Calculated properties

We ran the learned potential PET-MAD, at its own relaxed structure and not DFT's on Ti6C3O4 [C2/m] and found that its volume in a learned potential, at its own relaxed structure is 10.31 Å³ per atom, its formation energy in a learned potential, at its own relaxed structures is -2.188 eV per atom and its energy above rivals in a learned potential, at its own relaxed structures is -9 meV per atom.

We ran the learned potential PET-MAD, at its own relaxed structure and not DFT's on GaGe [Cmce] and found that its volume in a learned potential, at its own relaxed structure is 21.37 Å³ per atom, its formation energy in a learned potential, at its own relaxed structures is 0.044 eV per atom and its energy above rivals in a learned potential, at its own relaxed structures is 48 meV per atom.

We ran the learned potential PET-MAD, at its own relaxed structure and not DFT's on PbMgCO<sub>4</sub> [Pnma] and found that its volume in a learned potential, at its own relaxed structure is 12.89 Å³ per atom, its formation energy in a learned potential, at its own relaxed structures is -1.927 eV per atom and its energy above rivals in a learned potential, at its own relaxed structures is 14 meV per atom.

When Ca<sub>2</sub>La<sub>2</sub>O<sub>5</sub> [P-1] is calculated with the learned potential PET-MAD, at its own relaxed structure and not DFT's, the volume in a learned potential, at its own relaxed structure is 15.51 Å³ per atom, the formation energy in a learned potential, at its own relaxed structures is -3.428 eV per atom and the energy above rivals in a learned potential, at its own relaxed structures is 51 meV per atom.

When Mg<sub>2</sub>HfO<sub>4</sub> [P4<sub>1</sub>22] is calculated with the learned potential PET-MAD, at its own relaxed structure and not DFT's, the volume in a learned potential, at its own relaxed structure is 11.67 Å³ per atom, the formation energy in a learned potential, at its own relaxed structures is -3.289 eV per atom and the energy above rivals in a learned potential, at its own relaxed structures is 49 meV per atom.

When Cu<sub>3</sub>O<sub>4</sub> [Pnnm] is calculated with the learned potential PET-MAD, at its own relaxed structure and not DFT's, the volume in a learned potential, at its own relaxed structure is 11.04 Å³ per atom, the formation energy in a learned potential, at its own relaxed structures is -0.644 eV per atom and the energy above rivals in a learned potential, at its own relaxed structures is 42 meV per atom.

We ran the learned potential PET-OMATPES, at its own relaxed structure and not DFT's on Ti<sub>2</sub>MnP<sub>2</sub> [P4/nmm] and found that its volume in a learned potential, at its own relaxed structure is 14.13 Å³ per atom, its formation energy in a learned potential, at its own relaxed structures is -1.079 eV per atom and its energy above rivals in a learned potential, at its own relaxed structures is 73 meV per atom.

When SrCe<sub>5</sub>Ni<sub>3</sub> [Cmcm] is calculated with the learned potential PET-OMat, at its own relaxed structure and not DFT's, the volume in a learned potential, at its own relaxed structure is 24.91 Å³ per atom, the formation energy in a learned potential, at its own relaxed structures is -0.146 eV per atom and the energy above rivals in a learned potential, at its own relaxed structures is 100 meV per atom.

When Sr3As2 (phase not stated) is measured, the formation enthalpy is -147.3 kcal/mol, or -1.278 eV/atom (298 K). We ran the learned potential PET-MAD, at its own relaxed structure and not DFT's on Sr<sub>3</sub>As<sub>2</sub> [Pnma] and found that its volume in a learned potential, at its own relaxed structure is 32.50 Å³ per atom, its formation energy in a learned potential, at its own relaxed structures is -1.336 eV per atom and its energy above rivals in a learned potential, at its own relaxed structures is 26 meV per atom.

When SrW2Ni [P-3] is calculated with the learned potential PET-OMat, at its own relaxed structure and not DFT's, the volume in a learned potential, at its own relaxed structure is 25.42 Å³ per atom, the formation energy in a learned potential, at its own relaxed structures is 0.056 eV per atom and the energy above rivals in a learned potential, at its own relaxed structures is 103 meV per atom.

We ran the learned potential PET-MAD, at its own relaxed structure and not DFT's on ZnAl2GeSe6 [P-3m1] and found that its volume in a learned potential, at its own relaxed structure is 23.97 Å³ per atom, its formation energy in a learned potential, at its own relaxed structures is -0.653 eV per atom and its energy above rivals in a learned potential, at its own relaxed structures is 143 meV per atom.

We ran the learned potential PET-OMATPES, at its own relaxed structure and not DFT's on AlCrSe<sub>3</sub> [C2/m] and found that its volume in a learned potential, at its own relaxed structure is 24.09 Å³ per atom, its formation energy in a learned potential, at its own relaxed structures is -0.948 eV per atom and its energy above rivals in a learned potential, at its own relaxed structures is 58 meV per atom.